Calculations on the reaction HfCl4 → HfCl3* + Cl* on aminated monoclinic HfO2(001), with 3.8 bridging NH2 and 3.8 bridging OH per nm² (1.06 nm² cell, gas at 10 Pa) with transition-state theory on ωB97M-V//r2SCAN+rVV10 (remark: r2SCAN+rVV10 missed its lab check on sticking probabilities; a lower path may exist; the slab has a lower form; with estimated vibrations) yield a log10(k/s⁻¹) from the adsorbed state at 250 °C of -3.7.